Calculated properties

| Formula | Symmetry | System | Method | Remark | Result |
|---|---|---|---|---|---|
| H3PO4-assisted hydrolysis of the Si–N bond in the silicon nitride cluster model Si(NHSiH3)F2-NHSiH3 in aqueous solution | - | plus 3 explicit H2O, etchant conc. 1 M, proceeding associatively | PBE0-D3(BJ)/SMD//B3LYP-D4 | this method missed its lab check | G(first intermediate, adduct) − G(separated reactants) at 25 °C 20.9 kJ/mol |
| N2H4* → NH2NH* + H* on Ru(0001) precovered with 5.9 CH3/nm² | - | 1.02 nm² surface supercell | RPBE//rev-vdW-DF2 | not checked against measurements | ΔE_r (each adsorbed species calculated separately) -0.58 eV |
| CN4Si2 | Aea2, orthorhombic | Ar in an interstitial position | DFT-HSE06 | the carriers may be the host's own; a lower state may be missing; this method missed its lab check | q_max (stable charge states) 0.00 e |
| bare monoclinic HfO2(-111) | - | Ti atom (in Cl3Ti; bonded to 3 Cl, and to 2 O of the surface) of the adsorbed product of the step TiCl3* → TiCl2* + Cl* (earlier: TiCl4 dissociates at its bond to Cl), coverage 0.76 per nm² | r2SCAN on r2SCAN+rVV10 geometries | the product may have lower forms | net Bader charge of the titanium atom in the ground state 2.12 e |